Compound, Space group, Case, Method, Remark, Result
amorphous InGaZnO4, -, "In atom (bonded to 6 O; 2.75 Å from the defect) at interstitial H (charge -1; as a hydroxyl; nearest metals Zn at 2.5 Å, Ga at 2.7 Å, Zn at 2.7 Å, In at 2.8 Å and Zn at 2.8 Å)", HSE06 on r²SCAN geometries, "such values missed their lab check, which had only other elements; a learned potential made the glass; metals trap two of the electrons, and in HSE06 such forms are almost never as stable as charge +1; includes a lasting rearrangement of the glass", quadrupole coupling C_Q of ¹¹⁵In -293 MHz
gas-phase ligand exchange ScCp2Cl + BH3 → ScHCp2 + BH2Cl, -, -, ωB97X-D3(BJ), -, Sc-H distance (new bond in the first product) 1.82 Å; Sc-H Mayer bond order (new bond in the first product) 0.96; Hirshfeld charge on the Sc in the first product 0.40 e
bcc Mo(110) roughened by 0.75 monolayer of its own atoms on random lattice sites, -, "averaged over 2 independent structures, in-plane cell area 112 Å²", PBEsol + Boltzmann transport, the same calculation in r2SCAN missed its lab check, "diffuseness 1 - p of electron scattering (share of drift momentum lost, 0 if specular) 0.692; added resistivity times thickness per surface of a thick film (averaged over current directions) 7.10 μΩ cm nm; added resistivity times thickness per surface of a thick film (current along [001]) 8.22 μΩ cm nm; added resistivity times thickness per surface of a thick film (current along [1-10]) 5.97 μΩ cm nm"
c-elemental silicon, -, "interstitial Ru, charge +1, spin 1/2, about D2d symmetry, nucleus: Si with 4 Si at 2.35 to 2.37 Å, 4.51 Å from the atom with the most spin, mean of 8 alike", DD-PBE0 on HSE06 geometries, -, net spin on the atom (in its Voronoi cell) 0.003 electrons
polar o-ZrO2 with 6.25% of the cations replaced by Gd and 1.56% of the O sites left vacant as compensation, -, "one Zr30Gd2O63 quasi-random supercell as a single-domain (111) film, equibiaxial strain of -1%, Voigt axes set with 1 on the long axis and 3 on the polarization vector counted from the fluorite structure", DFT-LDA, not checked against measurements; the polar phase is strongly distorted, piezoelectric constant e31 5.59 C/m²; piezoelectric constant e32 -1.04 C/m²; piezoelectric constant e15 0.32 C/m²; piezoelectric constant e24 1.61 C/m²
the gas-phase dissociative ionization e⁻ + Si2Br6 → SiBr3SiBr2 + Br⁺ + 2 e⁻, -, parent molecule: hexabromodisilane, r²SCAN-D4//ωB97X-D3(BJ), not checked against measurements, thermochemical threshold energy at 0 K 15.50 eV
α-quartz GeO2, P3121, "vacancy of O next to a vacancy of O, charge -1, spin 1/2, about C2 symmetry, nucleus: O with 2 Ge at 1.73 to 1.75 Å, 3.57 Å from the atom with the most spin, mean of 2 alike", r²SCAN on HSE06 geometries, in a test radical the isotropic part was over 25% off the all-electron value, isotropic ¹⁷O hyperfine coupling a -7.65 MHz; axial ¹⁷O hyperfine coupling b (A∥ = a + 2b) -0.29 MHz
gaseous SiH3(NsBu2), -, name: (di-sec-butylamino)silane (DSBAS), binary-encounter-Bethe (BEB) theory on Hartree-Fock orbitals with an ωB97M-V threshold, not checked against measurements, "electron-impact ionization rate coefficient (Maxwellian electrons, kT = 2 eV) 5.9e-16 m³/s; electron-impact ionization rate coefficient (Maxwellian electrons, kT = 3 eV) 4.6e-15 m³/s; electron-impact ionization rate coefficient (Maxwellian electrons, kT = 5 eV) 3.1e-14 m³/s; electron-impact ionization rate coefficient (Maxwellian electrons, kT = 10 eV) 1.7e-13 m³/s"